Simulation summary

Formula; Symmetry; System; Theory; Remark; Surface energy per unit area [J m⁻²]
Os3WZr2; R-3m; (11-20) surface; r2SCAN; -; 2.86
AlHg7Cu16LaSi7Te32; P-42m; (101) surface; r2SCAN; -; 0.30
AlZnCo4Fe2; P4/mmm; (112) surface; r2SCAN; -; 2.31
ZrIn7Lu27N35; R3; (10-14) surface; r2SCAN; -; 1.86
Ge2WO2F6; Pc; (10-1) surface; r²SCAN+rVV10; perhaps lowered by a distortion; 0.45
CaLuSi2; P21/m; (210) surface; r2SCAN; -; 0.93
Co2Fe7; P-3m1; (12-33) surface; r2SCAN; -; 2.78
SnFeV; F-43m; (210) surface; r2SCAN; -; 1.50